First-principles data

The recoil ejection of C from the surface of diamond(111), with one H on each top C atom (0 K, 0.88 nm² cell, one trajectory: C kicked outward along the normal with 25.55 eV, 4 C-C bonds to the surface, 1.59 Å below the topmost atom) was studied in r2SCAN molecular dynamics, where its spin moment inside the atomic spheres of the carbon at 2.73 fs equals 0.00 Bohr magnetons, its spin moment inside the atomic spheres of the carbon at 5.81 fs equals 0.42 Bohr magnetons, its spin moment inside the atomic spheres of the carbon at 8.79 fs equals 0.41 Bohr magnetons, its spin moment inside the atomic spheres of the carbon at 13.24 fs equals 0.03 Bohr magnetons, its spin moment inside the atomic spheres of the carbon at 18.89 fs equals 0.17 Bohr magnetons and its spin moment inside the atomic spheres of the carbon at 27.67 fs equals 0.96 Bohr magnetons.